Simulation summary

- aqueous conversion of [In(C7H3NO4)(H2O)4]⁺ (pentagonal bipyramidal, singlet, ligand bound by 2 carboxyl O and 1 ring N) to [In(C7H3NO4)(H2O)3]⁺ (octahedral, singlet, ligand bound by 2 carboxyl O and 1 ring N), balanced by liquid water; ligand, in any protonation state: dipicolinate: r²SCAN-D4/SMD//B3LYP-D4 with no outer waters (remark: not checked against measurements) standard Gibbs energy change at 25 °C 15.1 kJ/mol
- the aqueous conversion of [Sn(OH)2(H2O)] (distorted trigonal pyramidal, singlet) to [Sn(OH)2] (bent, singlet), balanced by liquid water: PBE0-D3(BJ)/SMD//B3LYP-D4 with no outer waters (remark: not checked against measurements) standard Gibbs energy change at 25 °C 10.9 kJ/mol
- aqueous conversion of [In(H2PO4)2(H2O)4]⁺ (octahedral, singlet, ligand bound by 2 phosphoryl O, protonated at phosphoryl O ×4) to [In(H2PO4)2(H2O)5]⁺ (capped trigonal prismatic, singlet, ligand bound by 2 phosphoryl O, protonated at phosphoryl O ×4), balanced by liquid water; ligand, in any protonation state: phosphate: ωB97M-V/SMD//B3LYP-D4 with 12 explicit outer waters and a learned potential's vibrations (remark: not checked against measurements; unsure by about 10 kJ/mol) standard Gibbs energy change at 25 °C 21.0 kJ/mol
- the aqueous conversion of [Cu(C2H8N2)(OH)] (distorted T-shaped, singlet, ligand bound by 2 amine N) to [Cu(C2H8N2)(OH)] (linear, singlet, ligand bound by 1 amine N), ligand, in any protonation state: ethylenediamine: LC-ωPBE-D3(BJ)/SMD//B3LYP-D4 with no outer waters (remark: not checked against measurements) standard Gibbs energy change at 25 °C 0.7 kJ/mol
- aqueous conversion of [In(C4H13N3)(H2O)3]³⁺ (octahedral, singlet, ligand bound by 3 amine N) to [In(C4H14N3)(OH)(H2O)3]³⁺ (octahedral, singlet, ligand bound by 2 amine N, protonated at amine N), balanced by liquid water; ligand, in any protonation state: diethylenetriamine: ωB97M-V/SMD//B3LYP-D4 with 12 explicit outer waters and a learned potential's vibrations (remark: not checked against measurements; unsure by about 10 kJ/mol) standard Gibbs energy change at 25 °C 13.0 kJ/mol
- aqueous conversion of [SnCl(H2O)3]⁺ (seesaw, singlet) to [SnCl(H2O)2]⁺ (trigonal pyramidal, singlet), balanced by liquid water: ωB97M-V/SMD//B3LYP-D4 with no outer waters (remark: not checked against measurements) standard Gibbs energy change at 25 °C 5.5 kJ/mol
- aqueous conversion of [Bi(C2H5NO2)(OH)(H2O)3]²⁺ (pentagonal pyramidal, singlet, ligand bound by 2 carboxyl O, protonated at amine N) to [Bi(C2H4NO2)(H2O)5]²⁺ (pentagonal bipyramidal, singlet, ligand bound by 1 amine N and 1 carboxyl O), balanced by liquid water; ligand, in any protonation state: glycinate: ωB97M-V/SMD//B3LYP-D4 with 12 explicit outer waters and a learned potential's vibrations (remark: not checked against measurements; unsure by about 10 kJ/mol) standard Gibbs energy change at 25 °C 3.0 kJ/mol
- aqueous conversion of [Fe(C2H7NO)(H2O)5]³⁺ (octahedral, sextet, ligand bound by 1 alcohol O, protonated at amine N) to [Fe(C2H8NO)(OH)(H2O)4]³⁺ (octahedral, sextet, ligand bound by 1 alcohol OH, protonated at amine N and coordinated alcohol O), balanced by liquid water; ligand, in any protonation state: ethanolamine: ωB97M-V/SMD//B3LYP-D4 with 12 explicit outer waters and a learned potential's vibrations (remark: not checked against measurements; unsure by about 10 kJ/mol) standard Gibbs energy change at 25 °C 6.0 kJ/mol